DFT results

With DFT (PBEsol), we obtain for hexagonal ordered Mg2PdGa0.5Al0.5 (space group P-6m2, hexagonal) a cell volume per atom of 17.8 Å^3/atom.
With hybrid DFT (HSE06), we obtain for tetragonal Ba2AgHg4Sb3 (space group P-4m2, tetragonal) (remark: doubtful: it includes the strain energy of another functional's geometry) an enthalpy of formation of -0.43 eV/atom.
Calculations on trigonal Sc3As2Se (space group P-3m1, trigonal) (+1.5% uniaxial strain along [11-20]) with hybrid DFT (HSE06) yield a DOS within ~0.2 eV of EF of 0.230 states/eV per atom.
With MACE-MPA-0 (machine-learned potential), we obtain for tetragonal Sc5IrGa2 (space group I4/mmm, tetragonal) (on the lattice of Ti5IrGa2) a bulk elastic modulus of 181 GPa.
With DFT (PBEsol), we obtain for CaPdAgSi2 (space group I-4m2) an elastic constant C33 of 176.8 GPa, an elastic constant C44 of 51.54 GPa, a VRH Poisson's ratio of 0.313, a longitudinal wave speed cL in a polycrystal of 5.339 km/s, a transverse sound velocity vt of the polycrystalline aggregate of 2.786 km/s and a Debye temperature from elastic constants of 355.7 K.
With DFT (LDA), we obtain for triclinic MgAgZn2Se4 (space group P1, triclinic) a DOS within ~0.4 eV of EF of 0.411 states/eV per atom.
With DFT (r2SCAN), we obtain for monoclinic Pb4Ge7C5 (space group Pm, monoclinic) a ρ_calc of 7.284 g cm⁻³, a mean NN distance of 2.084 Å, a cell length a of 5.434 Å, a b-axis lattice constant of 3.233 Å, a unit cell dimension c of 18.14 Å and a ∠(a, c) of the conventional cell of 90.16 degrees.
Calculations on orthorhombic Ti3Co2RuSi3 (space group Amm2, orthorhombic) with MS0 yield an optical reflectivity at a wavelength of 589 nm of 57.20 %, a n at 589 nm of 3.943, an extinction coefficient k at 589 nm of 3.524, a n at 193 nm of 1.949 and an extinction coefficient k at 193 nm of 1.869.
With rev-vdW-DF2, we obtain for monoclinic ordered WSe0.25Te1.75 (space group Pm, monoclinic) (remark: doubtful) a conduction-band effective mass of 0.46 mₑ.
Calculations on rhombohedral Cu6Sn (space group R-3m, rhombohedral) with DFT (r2SCAN) yield an enthalpy of formation of 0.06 eV/atom.
Calculations on tetragonal Ir2Cu2Al3 (space group I4mm, tetragonal) with DFT (r2SCAN) yield a DOS within ~0.2 eV of EF of 0.212 states/eV per atom.
Calculations on Cu2HgPbS2Te2 (space group Fmm2) with PET-OMAD-S (machine-learned potential) yield a cell volume per atom of 25.8 Å^3/atom.
Calculations on monoclinic ordered In0.625Ga0.375Sb (space group C2/m, monoclinic) with SevenNet-0 (machine-learned potential) yield a bulk elastic modulus of 46 GPa.
With DFT (PBEsol), we obtain for BaSrCrNbO6 (space group F-43m) (spins alternating (111) planes) a net magnetic moment μ of 0.00 μ_B/atom.
Calculations on tetragonal Hf2RuPdP2 (space group I-42d, tetragonal) with hybrid DFT (HSE06) yield a cell volume per atom of 17.4 Å^3/atom.
Calculations on orthorhombic C3H5N3O8 (space group Cmc21, orthorhombic) (at 2 GPa) with r²SCAN+D3(BJ) yield a calculated energy band gap of 4.01 eV.